Formula	Symmetry	Case	Method	Vacuum work function [eV]
CaCu4P3	P4/mmm	(101) surface	r²SCAN	3.11
Ge2NiSr	Cmcm	(131) surface, NSP calculation	r²SCAN	3.54
CoSn2	I4/mcm	(211) surface	r²SCAN	4.38
Co3Fe2Ga	P-3m1	(10-13) surface	r²SCAN	4.62
NiAs-type scandium monotelluride	-	(20-21) surface	GGA-PBEsol	3.22
AlB6V2	P6/mmm	(0001) surface	r²SCAN	4.23
SrZnBi2	I4/mmm	(118) surface	r²SCAN	3.49
CHf6	R-3	(2-1-13) surface	r²SCAN	3.91
Y4AsTe3	Cmmm	(201) surface	r²SCAN+rVV10	3.04
MnO6RuSr2	I4/m	(112) surface	r²SCAN	4.95
AlU	Cmcm	(041) surface	r²SCAN	3.87
BO6V3	Pnma	(011) surface	r²SCAN	4.04
In3Sb2Te	Immm	(101) surface	r²SCAN+rVV10	4.57
Al6Fe5Mn	Cmmm	(100) surface	r²SCAN	4.55
half-Heusler FeSbTi	-	(100) surface	r²SCAN+rVV10	3.37
B4NbSm	P6/mmm	(10-13) surface	r²SCAN	3.04
Co5Al6	Immm	(001) surface	r²SCAN	4.64
Rb2Sb3Te6	C2/m	(10-1) surface	r²SCAN+rVV10	4.46
LaPt2Si2	P4/nmm	(103) surface	r²SCAN	3.90
GaGd3O	Pm-3m	(110) surface	r²SCAN	2.84
Ba6Sr2Ni	Fm-3m	(110) surface	r²SCAN	2.39
HoPt4	Cmmm	(151) surface	r²SCAN	4.65
Hf5In4Rh2	Pbam	(120) surface	r²SCAN	4.09
InTiN2	R-3m	(11-20) surface	GGA-PBEsol	3.49
Ge2Sc5Se2	Cmce	(100) surface	r²SCAN	3.51
BaBi3	Pm-3m	(100) surface	r²SCAN+rVV10	4.09
CCeCr2Si2	P4/mmm	(102) surface	r²SCAN	3.79
HoIn5Zn	P4/mmm	(111) surface	r²SCAN+rVV10	3.95
CaNbO3	Pnma	(120) surface	GGA-PBEsol	2.93
Mo3Nb	Immm	(015) surface	r²SCAN	3.95
B6Co21Mn2	Fm-3m	(100) surface	r²SCAN	4.26
As4BaTh3	P63/mmc	(0001) surface	r²SCAN+rVV10	2.00